Calculated properties

Crystal & Space group & Case & Functional & ΔE$_f$ [eV per atom] \\
\hline
scheelite-type potassium perruthenate & - & - & HSE06 hybrid DFT & -1.02 \\
triclinic Y$_2$SiO$_7$C & P$\bar{1}$, no. 2 & - & r2SCAN meta-GGA & -3.11 \\
tetragonal Al$_2$Cd$_5$Te$_8$ & I$\bar{4}$m2, no. 119 & - & r2SCAN+rVV10 & -0.52 \\
orthorhombic ZnPd$_2$Si & Cmcm, no. 63 & - & r2SCAN meta-GGA & -0.52 \\
orthorhombic Hf$_2$ScSb & Cmcm, no. 63 & - & r2SCAN meta-GGA & -0.60 \\
trigonal La$_3$Te$_2$S & P$\bar{3}$m1, no. 164 & - & r2SCAN+rVV10 & -2.03 \\
trigonal CrScTeO$_6$ & P$\bar{3}$1c, no. 163 & - & r2SCAN meta-GGA & -2.29 \\
Zn8WP8Se7S16 & Cm & no spin & r2SCAN+D4 & -0.38 \\